compound  space group  case  functional  result
Cr3VS4  P-1  -  r2SCAN meta-GGA  E_f -0.99 eV atom⁻¹
VTcF6  No. 148  transition: Curie  r²SCAN+U fit to orders, Monte Carlo  Curie temperature T_C by total-energy mapping 271 K